Computed values

| Crystal | Space group | System | Functional | Result |
|---|---|---|---|---|
| Na4Ga3Ge (sodium gallium germanide) | Pmm2, No. 25 | - | LDA | density of states within about 0.2 eV of the Fermi level 0.525 states/eV per atom |
| Sc-Ti-Cd compound Sc4TiCd5 | P4/mmm, No. 123 | +1% biaxial strain in the (110) plane, other dimensions held | PBEsol | density of states within about 0.2 eV of the Fermi level 1.099 states/eV per atom; spin polarisation near the Fermi level -2.38 %; largest spin moment on one atom 0.437 μB; energy relative to the unstrained cell 2.414 meV/atom; mean in-plane stress, positive in tension 1.848 GPa |
| Hf-Rh compound HfRh5 | Cmmm, No. 65 | - | HSE06 | density of states within about 0.2 eV of the Fermi level 0.703 states/eV per atom |
| In3AlN2As2 | Pmm2 | - | HSE06 | density of states within about 0.2 eV of the Fermi level 0.096 states/eV per atom |
| AuCu2Li | I-4m2 | +1.6% biaxial strain in the (110) plane | r2SCAN | density of states within about 0.2 eV of the Fermi level 0.251 states/eV per atom; mean Fermi velocity 10.25 10⁵ m/s; energy relative to the unstrained cell 4.110 meV/atom; mean in-plane stress, positive in tension 3.064 GPa |
| VP4 (vanadium phosphide) | C2/c, No. 15 | +0.5% biaxial strain in the (100) plane | TM | density of states within about 0.2 eV of the Fermi level 0.479 states/eV per atom |
| Hf3TaP4 | P3m1 | - | PBEsol | density of states within about 0.2 eV of the Fermi level 0.320 states/eV per atom |
| PdSi2 (palladium silicide) | C2/m, No. 12 | - | OFR2 | density of states within about 0.2 eV of the Fermi level 0.262 states/eV per atom |